When a (001)-oriented surface of Cu<sub>8</sub>Co (I4/mmm) (t<sub>film</sub> = 3.6 Å) is calculated with GGA-PBEsol (remark: doubtful), the mean density of states in a window of roughly ±0.2 eV centred on E<sub>F</sub> is 0.610 states/eV per atom.
We ran HSE on the (10-10) surface of ZrV2 (P63/mmc) (13.4 Å film) and found that its mean density of states in a window of roughly ±0.2 eV centred on E<sub>F</sub> is 1.109 states/eV per atom.
We ran DFT-LDA on a (100)-oriented surface of Al<sub>2</sub>Cu<sub>2</sub>Ca (I4/mmm) (t<sub>film</sub> = 6.2 Å) (remark: doubtful) and found that its mean density of states in a window of roughly ±0.2 eV centred on E<sub>F</sub> is 0.569 states/eV per atom.
When a (110)-oriented surface of Al<sub>5</sub>Ni<sub>2</sub>Rh<sub>2</sub>Ir (P4/mmm) (t<sub>film</sub> = 8.3 Å) is calculated with r²SCAN, the mean density of states in a window of roughly ±0.2 eV centred on E<sub>F</sub> is 0.428 states/eV per atom.
When Au<sub>3</sub>V (P6<sub>3</sub>/mmc) is calculated with GGA-PBEsol (remark: not the ground state), the mean density of states in a window of roughly ±0.2 eV centred on E<sub>F</sub> is 1.076 states/eV per atom, the degree of spin polarisation around E<sub>F</sub> is 51.52 % and the highest spin magnetic moment among all atomic sites is 2.076 Bohr magnetons.
We ran r²SCAN on InPdRhY (F-43m) and found that its mean density of states in a window of roughly ±0.2 eV centred on E<sub>F</sub> is 0.644 states/eV per atom and its Fermi-surface average of v<sub>F</sub> is 5.076 10⁵ m/s.
When a (110)-oriented surface of GaZnFe<sub>4</sub> (C2/m) (t<sub>film</sub> = 7.0 Å) is calculated with BEEF-vdW, the mean density of states in a window of roughly ±0.2 eV centred on E<sub>F</sub> is 0.667 states/eV per atom, the degree of spin polarisation around E<sub>F</sub> is -38.04 % and the highest spin magnetic moment among all atomic sites is 2.422 Bohr magnetons.
When a (001) film of Sc3Ga2N5 (about 8 Å thick ({110} on the underlying cubic axes), with Sb for the outermost N) is calculated with optB88-vdW, the mean density of states in a window of roughly ±0.2 eV centred on E<sub>F</sub> is 0.602 states/eV per atom.